Relaxed structures from a DFT study of interstitial H in amorphous In-Al oxide (In:Al = 2:1)

They can include metastable forms and reference structures, such as a clean host or a free molecule. Learned potentials proposed many of the starting structures, and made any amorphous part.

A periodic cell (Al20HIn40O90, charge -1), relaxed in HSE06:
151
Lattice="12.4341 0 0 0 12.4341 0 0 0 12.4341" pbc="T T T"
In 0.771 4.337 0.134
O 8.011 8.474 0.141
Al 6.289 7.929 0.15
In 4.284 2.356 0.312
O 9.692 5.912 0.326
O 7.424 11.539 0.301
O 1.82 6.136 0.406
O 5.41 9.417 0.36
O 6.238 1.673 0.541
In 1.012 0.561 0.652
O 3.109 0.604 0.864
O 11.31 3.797 0.857
O 10.016 0.881 1.29
Al 2.344 9.012 1.287
In 10.491 11.213 1.297
O 7.127 4.532 1.426
In 3.462 5.502 1.517
O 2.222 3.791 1.585
Al 11.777 8.059 1.609
H 9.146 0.933 1.805
O 6.331 7.32 1.82
Al 10.239 5.282 1.926
O 12.4 11.582 1.93
O 3.463 7.89 2.042
O 0.798 8.862 2.117
O 2.529 10.601 2.055
In 8.456 8.149 2.217
O 10.417 9.05 2.157
Al 3.616 11.972 2.163
O 0.523 1.773 2.346
In 6.851 2.688 2.309
O 11.67 6.413 2.267
O 4.718 2.711 2.42
O 5.165 11.25 2.373
In 10.983 2.262 2.494
In 7.211 11.601 2.465
In 5.177 9.123 2.621
O 8.016 1.075 2.873
Al 1.375 3.168 2.943
O 8.958 6.263 2.903
Al 0.844 10.474 3.001
O 9.383 11.217 3.037
O 10.012 3.939 3.115
In 6.576 5.604 3.138
O 7.165 9.546 3.141
O 4.378 5.79 3.352
O 3.36 0.461 3.647
O 0.208 4.233 3.628
Al 0.184 5.984 3.728
Al 3.944 2.114 3.808
Al 3.32 7.192 3.75
O 1.705 6.693 3.969
Al 10.253 9.932 3.996
O 7.026 3.767 4.158
O 11.984 9.879 4.218
O 2.456 2.92 4.27
O 4.176 8.528 4.488
O 9.256 8.55 4.525
O 1.645 10.971 4.54
O 10.663 1.625 4.711
In 8.907 0.439 4.772
O 7.078 11.713 4.809
O 7.075 6.662 4.908
In 10.972 3.827 5.046
O 11.35 6.047 5.004
In 9.167 6.465 5.028
Al 2.729 12.191 5.162
O 4.855 2.058 5.284
In 7.723 9.747 5.324
O 9.659 10.945 5.489
Al 0.515 10.101 5.736
Al 1.849 2.743 5.941
Al 7.535 3.487 5.85
O 9.145 4.339 5.982
O 4.127 11.515 5.988
In 5.806 0.33 6.075
O 7.638 1.668 6.098
O 1.97 0.995 6.162
O 0.125 3.015 6.191
In 4.074 9.407 6.448
O 6.176 9.124 6.481
In 11.802 1.136 6.638
Al 4.667 3.211 6.592
In 5.981 6.681 6.574
O 12.332 11.552 6.608
O 3.035 3.832 6.707
O 6.052 4.341 6.666
O 11.902 8.99 6.841
O 2.005 9.758 6.797
In 11.691 6.897 6.907
O 9.556 6.812 7.088
O 1.289 6.657 7.232
O 4.09 7.034 7.215
In 10.412 10.584 7.419
O 10.047 0.507 7.645
O 8.543 9.629 7.75
O 4.964 2.193 7.956
O 11.536 5.158 7.996
O 6.393 12.15 8.008
O 8.032 3.259 8.146
In 2.729 5.423 8.137
In 8.075 1.114 8.34
In 9.604 4.535 8.344
In 1.423 8.395 8.316
In 1.241 11.663 8.254
O 6.673 7.16 8.487
In 6.602 10.112 8.459
O 0.307 1.09 8.669
In 8.644 7.657 8.723
O 4.605 9.521 8.678
In 6.161 3.595 9.04
O 1.514 3.948 9.162
O 11.433 10.967 9.183
O 2.816 0.091 9.335
In 4.742 7.541 9.309
Al 12.289 4.445 9.395
O 4.548 5.113 9.387
In 4.821 0.714 9.544
O 1.568 10.063 9.521
O 2.688 7.13 9.612
O 10.928 3.378 9.715
In 10.894 0.424 9.831
O 12.338 7.978 9.799
In 1.872 2.008 9.909
O 9.185 5.867 9.893
O 6.602 1.695 9.954
O 8.799 0.209 10.083
O 9.627 8.527 10.299
O 7.163 9.991 10.544
O 3.786 2.184 10.74
O 6.664 4.562 10.783
In 12.028 9.867 10.838
O 12.389 5.446 10.888
In 2.819 10.89 10.959
O 4.807 11.553 11.042
Al 5.12 5.279 11.081
In 10.678 6.806 11.058
In 1.367 7.291 11.225
O 5.44 7.008 11.342
Al 8.728 9.59 11.366
In 10.863 2.432 11.623
O 0.883 11.55 11.594
In 7.692 1.063 11.651
O 0.85 2.34 11.756
Al 6.118 10.705 11.846
O 10.175 10.514 11.871
O 8.857 2.758 12.008
O 2.366 9.047 11.996
In 8.198 4.676 12.063
O 11.89 8.089 12.301
O 4.345 4.518 12.412

A periodic cell (Al20HIn40O90, charge -1), relaxed in r2SCAN:
151
Lattice="12.4341 0 0 0 12.4341 0 0 0 12.4341" pbc="T T T"
O 7.973 8.428 0.134
In 0.715 4.401 0.175
Al 6.247 7.897 0.199
In 4.234 2.296 0.309
O 7.473 11.508 0.299
O 9.658 5.969 0.361
O 5.393 9.405 0.38
O 1.812 6.167 0.489
O 6.17 1.53 0.638
In 0.815 0.514 0.849
O 3.005 0.552 0.838
O 10.756 0.864 0.771
O 11.261 3.884 0.83
Al 2.381 8.957 1.329
In 10.502 11.248 1.257
O 6.96 4.598 1.383
O 2.122 3.708 1.573
In 3.444 5.391 1.59
Al 11.775 8.058 1.629
Al 10.268 5.229 1.911
O 6.328 7.35 1.889
O 3.518 7.856 2.071
O 2.591 10.535 2.125
O 12.402 11.447 2.069
Al 3.612 11.966 2.148
In 8.462 8.118 2.223
O 0.832 8.789 2.153
O 10.418 9.063 2.168
In 6.903 2.714 2.261
O 11.655 6.419 2.291
O 5.211 11.328 2.338
O 4.695 2.779 2.388
O 0.316 1.782 2.462
In 10.595 1.975 2.502
In 7.285 11.713 2.453
In 5.191 9.191 2.646
O 8.261 1.2 2.846
O 8.945 6.206 2.913
Al 1.234 3.15 2.957
O 9.461 11.295 3.04
O 9.988 3.858 3.073
O 7.21 9.613 3.111
Al 0.885 10.364 3.079
In 6.543 5.609 3.168
O 4.345 5.751 3.428
O 3.326 0.475 3.62
O 0.205 4.324 3.667
Al 3.907 2.146 3.761
Al 0.181 6.061 3.772
Al 3.334 7.205 3.777
O 1.702 6.771 4.041
Al 10.278 9.926 3.977
O 7.021 3.758 4.145
O 2.415 2.947 4.227
O 12.002 9.77 4.282
O 9.257 8.543 4.511
O 4.191 8.554 4.514
O 1.667 10.918 4.599
O 10.658 1.597 4.741
In 8.902 0.442 4.844
O 7.058 11.77 4.767
O 7.061 6.69 4.929
In 10.971 3.818 4.974
O 11.324 6.093 5.034
In 9.158 6.459 5.033
Al 2.714 12.208 5.149
O 4.824 2.079 5.241
In 7.709 9.76 5.282
O 9.642 10.925 5.493
Al 7.52 3.497 5.843
Al 0.512 10.066 5.788
Al 1.828 2.791 5.899
O 9.141 4.32 5.968
O 4.11 11.553 6.011
In 5.793 0.37 6.095
O 1.91 1.027 6.105
O 7.617 1.684 6.129
O 0.113 3.074 6.188
O 6.179 9.146 6.479
In 4.061 9.426 6.476
In 11.877 1.133 6.558
Al 4.653 3.21 6.568
In 5.962 6.688 6.6
O 12.319 11.535 6.611
O 3.024 3.833 6.71
O 6.029 4.347 6.654
O 11.895 8.991 6.927
O 1.994 9.791 6.888
In 11.671 6.902 6.952
O 9.505 6.734 7.143
O 1.284 6.684 7.23
O 4.068 7.075 7.242
In 10.408 10.612 7.447
O 10.08 0.543 7.626
O 8.566 9.612 7.775
O 4.946 2.129 7.907
O 6.445 12.131 8.02
O 11.523 5.173 8.057
In 2.717 5.451 8.125
O 7.985 3.289 8.17
In 9.56 4.58 8.299
In 1.238 11.611 8.284
In 8.128 1.149 8.369
In 1.403 8.398 8.378
O 6.636 7.203 8.529
In 6.613 10.072 8.453
O 0.414 1.139 8.611
O 4.591 9.556 8.695
In 8.623 7.648 8.76
In 6.091 3.536 9.068
O 1.508 3.961 9.151
O 11.468 11.055 9.192
O 2.856 0.053 9.326
Al 12.263 4.399 9.42
O 4.511 5.096 9.377
In 4.71 7.574 9.363
In 4.898 0.582 9.506
O 1.548 10.058 9.633
In 11.038 0.61 9.741
In 2.102 2.051 9.716
O 10.877 3.314 9.715
O 2.669 7.125 9.659
O 12.3 7.961 9.82
O 6.634 1.635 9.96
O 9.12 5.818 9.972
O 8.986 0.483 10.195
O 9.623 8.517 10.311
O 7.163 10.025 10.552
O 3.944 2.185 10.666
O 6.571 4.469 10.834
In 11.985 9.889 10.845
O 12.383 5.423 10.894
Al 5.038 5.235 11.095
In 10.672 6.799 11.072
In 2.751 10.982 11.098
O 4.795 11.562 11.111
H 0.224 1.95 11.277
In 1.355 7.319 11.282
O 5.406 6.957 11.39
Al 8.703 9.561 11.389
In 7.649 1.052 11.717
O 1.058 2.302 11.684
In 10.586 2.514 11.732
O 0.776 11.609 11.658
O 10.146 10.476 11.864
Al 6.111 10.696 11.882
O 2.376 9.065 12.042
In 8.123 4.804 12.057
O 8.67 2.808 12.324
O 11.893 8.084 12.321
O 4.191 4.458 12.376

A periodic cell (Al20HIn40O90, charge -1), relaxed in HSE06:
151
Lattice="12.4341 0 0 0 12.4341 0 0 0 12.4341" pbc="T T T"
O 7.982 8.44 0.146
In 0.708 4.408 0.157
Al 6.26 7.905 0.194
In 4.24 2.298 0.328
O 9.644 5.917 0.339
O 7.436 11.522 0.294
O 1.827 6.157 0.431
O 5.398 9.404 0.381
O 6.176 1.575 0.61
O 10.733 0.867 0.833
O 11.275 3.862 0.818
In 0.844 0.488 0.852
O 3.01 0.562 0.874
Al 2.363 8.977 1.324
In 10.499 11.26 1.274
O 6.982 4.546 1.444
O 2.127 3.752 1.564
In 3.437 5.428 1.554
Al 11.769 8.057 1.625
Al 10.27 5.229 1.906
O 6.337 7.332 1.875
O 3.503 7.873 2.059
O 2.566 10.544 2.128
O 12.396 11.451 2.074
In 8.46 8.124 2.23
O 0.82 8.794 2.152
O 10.415 9.05 2.179
Al 3.606 11.959 2.17
In 6.862 2.673 2.316
O 11.667 6.406 2.268
O 0.377 1.785 2.439
O 4.69 2.718 2.418
O 5.193 11.301 2.353
In 7.26 11.684 2.447
In 10.695 2.014 2.508
In 5.188 9.171 2.638
O 8.161 1.146 2.875
Al 1.27 3.164 2.949
O 8.965 6.22 2.907
O 9.44 11.273 3.035
O 10.009 3.858 3.067
O 7.194 9.599 3.109
Al 0.87 10.366 3.087
In 6.538 5.595 3.183
O 4.345 5.762 3.382
O 3.333 0.452 3.649
O 0.207 4.304 3.663
Al 3.905 2.115 3.799
Al 0.184 6.041 3.751
Al 3.33 7.202 3.76
O 1.706 6.744 4.011
Al 10.271 9.926 3.98
O 2.421 2.937 4.237
O 7.011 3.752 4.178
O 11.995 9.779 4.291
O 4.191 8.538 4.505
O 9.241 8.552 4.51
O 1.655 10.92 4.603
O 10.642 1.596 4.725
In 8.887 0.439 4.815
O 7.057 11.747 4.79
O 7.068 6.661 4.932
In 10.97 3.82 4.979
O 11.334 6.088 5.013
In 9.165 6.466 5.025
Al 2.715 12.189 5.171
O 4.817 2.057 5.282
In 7.709 9.765 5.278
O 9.642 10.934 5.495
Al 0.511 10.074 5.798
Al 1.828 2.769 5.906
Al 7.526 3.49 5.876
O 9.153 4.324 5.967
O 4.117 11.531 6.013
In 5.794 0.345 6.094
O 1.934 1.015 6.126
O 7.617 1.668 6.136
O 0.107 3.037 6.166
O 6.19 9.149 6.472
In 4.072 9.414 6.469
In 11.843 1.134 6.586
Al 4.645 3.209 6.592
In 5.981 6.684 6.603
O 12.325 11.547 6.624
O 3.012 3.832 6.712
O 6.024 4.344 6.673
In 11.686 6.905 6.921
O 11.898 8.997 6.927
O 2.004 9.781 6.874
O 9.535 6.782 7.101
O 1.288 6.701 7.247
O 4.09 7.046 7.236
In 10.407 10.618 7.445
O 10.074 0.55 7.64
O 8.566 9.636 7.793
O 4.926 2.178 7.961
O 11.541 5.17 8.01
O 6.416 12.147 8.03
O 7.997 3.297 8.139
In 2.717 5.46 8.124
In 9.586 4.575 8.305
In 1.236 11.647 8.283
In 8.107 1.15 8.362
In 1.405 8.418 8.375
O 6.66 7.203 8.51
In 6.614 10.09 8.452
O 0.396 1.144 8.621
In 8.648 7.662 8.735
O 4.616 9.524 8.672
In 6.122 3.574 9.058
O 1.505 3.977 9.156
O 11.446 11.056 9.2
O 2.849 0.081 9.323
In 4.729 7.555 9.344
Al 12.26 4.432 9.407
O 4.519 5.106 9.393
In 4.88 0.631 9.531
O 2.679 7.147 9.644
O 1.55 10.091 9.604
In 2.076 2.064 9.722
O 10.864 3.385 9.721
In 10.995 0.584 9.777
O 12.323 8.001 9.833
O 9.168 5.874 9.893
O 6.62 1.677 9.959
O 8.912 0.407 10.153
O 9.62 8.525 10.315
O 7.156 10.013 10.553
O 3.893 2.175 10.71
O 6.617 4.537 10.808
In 11.973 9.897 10.846
O 12.382 5.451 10.885
Al 5.064 5.252 11.098
In 10.655 6.801 11.075
In 2.749 10.973 11.07
O 4.782 11.55 11.089
H 0.228 1.935 11.286
In 1.356 7.335 11.263
O 5.412 6.977 11.383
Al 8.703 9.566 11.389
In 7.637 1.044 11.696
O 1.049 2.306 11.683
In 10.605 2.489 11.714
O 0.796 11.588 11.675
O 10.145 10.477 11.888
Al 6.101 10.691 11.869
O 2.361 9.077 12.038
In 8.098 4.736 12.131
O 8.688 2.773 12.265
O 11.877 8.075 12.32
O 4.266 4.467 12.405

A periodic cell (Al20HIn40O90, charge -1), relaxed in r2SCAN:
151
Lattice="12.4341 0 0 0 12.4341 0 0 0 12.4341" pbc="T T T"
O 7.93 8.402 0.138
In 0.778 4.415 0.172
Al 6.205 7.899 0.203
O 7.422 11.559 0.287
In 4.246 2.377 0.384
O 9.58 5.982 0.376
O 1.815 6.223 0.427
O 5.37 9.42 0.373
O 6.196 1.628 0.672
In 0.806 0.713 0.777
O 10.693 0.907 0.764
O 11.277 4.014 0.787
O 2.988 0.647 0.855
Al 2.385 8.997 1.228
In 10.571 11.268 1.206
O 6.972 4.544 1.437
In 3.424 5.506 1.588
Al 11.782 8.063 1.564
O 2.139 3.812 1.682
Al 10.287 5.225 1.898
O 6.296 7.345 1.886
O 0.049 11.523 1.947
O 3.494 7.877 2.008
O 0.827 8.848 2.041
O 10.42 9.058 2.093
O 2.641 10.546 2.069
Al 3.631 12.003 2.096
In 8.461 8.091 2.213
O 11.66 6.445 2.28
O 5.243 11.386 2.295
In 6.872 2.699 2.39
O 0.254 1.871 2.456
O 4.692 2.802 2.465
In 7.337 11.723 2.478
In 10.512 1.913 2.56
In 5.173 9.249 2.606
O 8.265 1.212 2.931
O 8.938 6.178 2.904
Al 1.215 3.187 3.012
Al 0.897 10.412 2.99
O 9.482 11.294 2.956
O 10.036 3.858 3.07
O 7.2 9.617 3.082
In 6.52 5.631 3.178
O 4.325 5.811 3.444
O 3.377 0.463 3.608
Al 3.313 7.269 3.747
Al 3.885 2.145 3.81
O 0.246 4.381 3.764
Al 0.17 6.117 3.781
Al 10.268 9.91 3.889
O 1.674 6.88 4.013
O 6.994 3.811 4.205
O 12 9.819 4.187
O 2.349 2.83 4.298
O 9.251 8.508 4.413
O 4.177 8.624 4.447
O 1.642 10.972 4.528
O 10.632 1.613 4.758
O 7.083 11.757 4.804
O 7.075 6.705 4.935
In 8.911 0.433 5.031
In 11.007 3.813 4.981
O 11.319 6.129 5.04
In 9.172 6.444 5.015
Al 2.78 12.161 5.096
In 7.706 9.713 5.24
O 4.789 2.078 5.298
O 9.635 10.829 5.405
Al 0.472 10.127 5.716
Al 7.516 3.524 5.885
Al 1.835 2.678 5.993
O 9.163 4.311 5.979
O 4.148 11.499 5.984
In 5.788 0.361 6.101
O 7.512 1.728 6.138
O 2.069 0.904 6.235
O 0.115 2.957 6.228
In 4.079 9.375 6.44
O 6.187 9.119 6.463
Al 4.652 3.218 6.623
In 5.987 6.688 6.614
O 12.286 11.579 6.607
In 11.676 1.145 6.714
O 3.008 3.809 6.734
O 6.028 4.373 6.712
O 2.014 9.866 6.783
O 11.898 9.029 6.858
In 11.684 6.931 6.958
O 9.525 6.756 7.127
O 9.758 0.432 7.249
O 1.306 6.76 7.195
O 4.076 7.094 7.197
In 10.374 10.605 7.366
O 8.538 9.598 7.778
In 1.573 11.817 7.937
O 4.986 2.184 7.984
O 11.576 5.15 7.992
In 2.696 5.484 8.098
O 6.416 12.149 8.05
O 8.025 3.289 8.172
In 8.094 1.152 8.347
In 9.612 4.574 8.286
In 1.405 8.513 8.313
In 6.584 10.077 8.435
O 6.633 7.223 8.546
O 0.41 1.093 8.612
In 8.633 7.652 8.745
O 4.553 9.563 8.662
In 6.146 3.601 9.075
O 1.534 3.985 9.164
O 10.975 11.064 9.277
O 2.878 0.171 9.356
Al 12.293 4.43 9.406
O 4.497 5.157 9.38
In 4.697 7.581 9.352
O 1.337 10.28 9.436
In 4.91 0.682 9.595
O 2.642 7.214 9.6
O 10.914 3.367 9.721
O 12.281 7.937 9.679
O 9.109 5.824 9.91
O 6.714 1.669 9.999
In 1.996 2.105 9.957
H 9.252 11.86 10.147
O 8.972 0.355 10.177
In 11.56 0.412 10.183
O 9.63 8.489 10.347
In 11.732 9.731 10.65
O 7.142 10.038 10.553
O 3.926 2.245 10.752
O 6.556 4.518 10.854
O 12.393 5.476 10.865
In 2.623 11.03 10.958
Al 5.01 5.266 11.1
In 10.617 6.694 11.098
O 4.732 11.569 11.098
In 1.306 7.327 11.204
O 5.354 6.99 11.389
Al 8.648 9.51 11.406
O 0.659 11.821 11.516
O 0.843 2.438 11.742
In 10.824 2.568 11.711
In 7.678 1.082 11.789
O 10.05 10.498 11.848
O 2.297 9.141 11.933
Al 6.064 10.729 11.875
O 8.81 2.785 12.138
In 8.101 4.716 12.12
O 11.851 8.065 12.24
O 4.2 4.517 12.421

A periodic cell (Al20HIn40O90, charge -1), relaxed in HSE06:
151
Lattice="12.4341 0 0 0 12.4341 0 0 0 12.4341" pbc="T T T"
O 4.278 4.538 0.04
In 0.751 4.434 0.155
Al 6.177 7.895 0.22
O 7.897 8.389 0.177
O 1.829 6.218 0.34
O 7.391 11.533 0.3
In 4.359 2.401 0.413
O 9.493 5.917 0.381
O 5.34 9.414 0.398
O 6.299 1.673 0.707
O 11.25 4.016 0.722
In 0.975 0.772 0.772
O 10.365 0.913 0.817
O 3.092 0.738 0.958
Al 2.367 9.044 1.201
In 10.548 11.303 1.198
Al 11.765 8.057 1.536
O 6.973 4.479 1.556
In 3.389 5.548 1.563
O 2.105 3.882 1.695
Al 10.278 5.205 1.888
O 6.271 7.313 1.893
O 0.041 11.587 1.867
O 3.453 7.913 2.003
O 0.791 8.896 1.984
O 2.611 10.597 2.035
O 10.406 9.031 2.087
Al 3.663 12.008 2.134
O 11.666 6.425 2.24
In 8.451 8.073 2.226
O 5.252 11.355 2.326
O 0.242 1.899 2.38
In 6.863 2.658 2.527
O 4.717 2.771 2.52
In 7.337 11.698 2.49
In 10.51 1.887 2.589
In 5.17 9.226 2.614
O 8.958 6.176 2.912
Al 0.862 10.466 2.942
O 9.461 11.256 2.94
O 8.216 1.167 3.03
Al 1.205 3.196 3
O 10.054 3.838 3.055
O 7.186 9.592 3.084
In 6.474 5.617 3.228
O 4.291 5.832 3.416
O 3.419 0.442 3.653
Al 3.284 7.287 3.733
Al 3.881 2.129 3.849
O 0.235 4.367 3.781
Al 0.155 6.102 3.757
Al 10.251 9.903 3.876
O 1.647 6.884 3.973
O 11.985 9.87 4.154
O 2.326 2.799 4.287
O 6.995 3.821 4.294
O 9.234 8.512 4.404
O 4.173 8.617 4.445
O 1.614 11.009 4.488
O 10.62 1.604 4.757
O 7.078 11.739 4.832
In 11.002 3.803 4.981
O 11.319 6.131 5.018
In 9.177 6.451 5.01
O 7.074 6.694 4.95
In 8.898 0.428 5.064
Al 2.782 12.136 5.108
In 7.697 9.714 5.216
O 4.774 2.073 5.348
O 9.62 10.823 5.412
Al 0.468 10.154 5.689
Al 1.835 2.667 5.992
Al 7.531 3.516 5.978
O 9.194 4.304 6.006
O 4.149 11.481 5.995
In 5.78 0.342 6.105
O 2.085 0.895 6.235
O 7.5 1.706 6.166
O 0.11 2.922 6.218
In 4.106 9.364 6.442
O 6.22 9.14 6.476
In 5.999 6.664 6.632
O 12.292 11.593 6.611
Al 4.649 3.229 6.661
O 2.999 3.814 6.726
O 2.027 9.872 6.722
In 11.673 1.143 6.757
O 6.02 4.39 6.752
O 11.902 9.044 6.826
In 11.704 6.934 6.93
O 9.562 6.826 7.071
O 1.316 6.783 7.191
O 4.095 7.094 7.189
O 9.76 0.439 7.254
In 10.387 10.617 7.361
O 8.572 9.625 7.872
In 1.621 11.853 7.909
O 4.99 2.245 8.046
O 11.601 5.146 7.955
O 8.019 3.291 8.125
In 2.691 5.501 8.097
O 6.392 12.161 8.057
In 9.661 4.518 8.285
In 1.418 8.555 8.275
In 8.077 1.139 8.36
In 6.603 10.098 8.45
O 6.646 7.22 8.537
O 0.435 1.083 8.618
O 4.583 9.55 8.649
In 8.648 7.64 8.71
In 6.179 3.62 9.112
O 1.556 3.985 9.164
O 2.938 0.23 9.298
In 4.705 7.58 9.34
O 10.987 11.066 9.302
Al 12.312 4.433 9.38
O 4.485 5.177 9.396
O 1.407 10.328 9.361
In 4.936 0.72 9.622
O 2.642 7.249 9.573
O 12.306 7.951 9.62
O 10.943 3.374 9.696
O 9.155 5.843 9.797
O 6.73 1.695 10.029
In 2.042 2.113 9.985
O 8.791 0.191 10.119
H 9.387 11.866 10.059
In 11.721 0.356 10.254
O 9.572 8.432 10.399
In 11.468 9.555 10.579
O 7.083 9.974 10.579
O 3.952 2.247 10.812
O 6.571 4.608 10.849
O 12.38 5.492 10.832
In 2.677 11.001 10.873
Al 4.998 5.296 11.105
In 10.555 6.565 11.139
O 4.734 11.568 11.093
In 1.29 7.358 11.162
O 5.319 7.019 11.39
Al 8.583 9.497 11.44
O 0.944 12.035 11.486
O 0.902 2.494 11.747
In 10.826 2.497 11.675
In 7.738 1.034 11.805
O 8.811 2.786 11.925
O 2.281 9.156 11.908
O 10.009 10.455 11.879
Al 6.039 10.71 11.887
In 8.012 4.607 12.239
O 11.795 7.998 12.205

A periodic cell (Al20In40O90), relaxed in r2SCAN:
150
Lattice="12.4341 0 0 0 12.4341 0 0 0 12.4341" pbc="T T T"
O 8.769 2.842 0.054
O 7.959 8.424 0.11
In 0.772 4.363 0.168
Al 6.24 7.888 0.179
O 7.488 11.534 0.248
O 5.389 9.401 0.324
In 4.273 2.317 0.361
O 9.573 5.974 0.389
O 1.819 6.173 0.441
O 10.797 0.918 0.635
O 6.221 1.566 0.652
O 2.953 0.611 0.821
In 0.768 0.733 0.761
O 11.28 4.022 0.81
Al 2.394 8.985 1.217
In 10.614 11.247 1.161
O 6.831 4.595 1.4
In 3.439 5.424 1.57
Al 11.801 8.041 1.553
O 2.129 3.726 1.651
Al 10.29 5.22 1.916
O 6.328 7.368 1.875
O 0.082 11.507 1.906
O 3.513 7.868 1.976
O 0.837 8.836 2.026
O 10.439 9.052 2.059
O 2.657 10.528 2.059
Al 3.633 11.991 2.075
In 8.48 8.088 2.188
O 5.26 11.383 2.223
In 6.898 2.714 2.306
O 11.661 6.438 2.296
O 4.697 2.755 2.437
In 7.353 11.729 2.45
O 0.216 1.85 2.473
In 10.487 1.915 2.495
In 5.188 9.248 2.568
O 8.319 1.226 2.862
O 8.934 6.167 2.899
O 9.522 11.308 2.898
Al 1.218 3.145 3.018
Al 0.922 10.404 2.977
O 10.042 3.847 3.08
O 7.221 9.629 3.052
In 6.511 5.652 3.171
O 4.318 5.793 3.414
O 3.396 0.429 3.603
Al 3.319 7.266 3.71
Al 3.917 2.11 3.807
O 0.276 4.363 3.768
Al 0.188 6.1 3.788
Al 10.285 9.915 3.849
O 1.68 6.888 4.013
O 6.99 3.802 4.126
O 12.014 9.832 4.162
O 2.368 2.786 4.294
O 9.27 8.506 4.386
O 4.204 8.606 4.423
O 1.688 10.929 4.528
O 10.65 1.588 4.748
O 7.1 11.768 4.762
O 7.102 6.669 4.945
In 8.918 0.445 5.02
In 11.028 3.778 4.975
In 9.204 6.444 5.01
O 11.338 6.089 5.055
Al 2.821 12.129 5.107
In 7.708 9.712 5.196
O 4.814 2.042 5.303
O 9.637 10.836 5.358
Al 0.508 10.076 5.693
Al 7.528 3.497 5.774
Al 1.867 2.636 5.994
O 9.162 4.278 5.97
O 4.203 11.494 6.001
In 5.865 0.358 6.143
O 7.567 1.738 6.103
O 0.142 2.908 6.232
O 2.069 0.856 6.257
O 6.217 9.096 6.441
In 4.116 9.362 6.419
Al 4.697 3.166 6.64
In 6.013 6.656 6.618
O 12.308 11.528 6.588
In 11.703 1.091 6.676
O 6.096 4.304 6.714
O 3.05 3.748 6.75
O 11.934 8.961 6.809
O 2.044 9.826 6.792
In 11.731 6.863 6.987
O 9.568 6.691 7.145
O 1.347 6.678 7.219
O 4.107 7.057 7.21
O 9.81 0.372 7.29
In 10.388 10.519 7.289
O 8.568 9.522 7.732
In 1.548 11.753 7.948
O 5.056 2.121 8.001
O 11.597 5.059 8.009
In 2.748 5.415 8.12
O 6.549 12.126 8.059
In 9.623 4.56 8.246
O 8.133 3.195 8.316
In 1.472 8.449 8.307
In 6.63 10.052 8.405
In 8.297 1.099 8.535
O 6.673 7.181 8.543
O 4.596 9.531 8.648
O 0.321 1.006 8.687
In 8.667 7.617 8.747
In 6.227 3.53 9.061
O 1.569 3.909 9.18
O 10.997 10.893 9.191
O 2.876 0.118 9.333
In 4.743 7.553 9.35
Al 12.331 4.359 9.426
O 4.555 5.094 9.352
O 1.329 10.211 9.452
In 4.94 0.627 9.6
O 2.694 7.167 9.624
O 12.317 7.821 9.63
O 10.995 3.267 9.775
O 9.127 5.766 9.919
In 1.952 2.012 9.974
In 11.431 0.207 10.119
O 6.806 1.498 10.056
O 9.508 0.93 10.413
O 9.655 8.447 10.36
O 7.176 10.058 10.518
In 11.702 9.582 10.583
O 3.898 2.157 10.744
O 6.551 4.379 10.881
O 12.412 5.422 10.872
In 2.603 11.016 10.941
Al 5.027 5.199 11.081
In 10.627 6.626 11.11
O 4.718 11.536 11.094
In 1.335 7.272 11.206
O 5.425 6.918 11.378
Al 8.68 9.547 11.377
O 0.562 11.92 11.429
O 0.667 2.375 11.679
In 10.681 2.652 11.716
In 7.816 1.078 11.846
O 10.125 10.502 11.793
Al 6.087 10.726 11.849
O 2.266 9.151 11.925
In 8.048 4.761 12.16
O 11.875 8.007 12.22
O 4.148 4.453 12.361
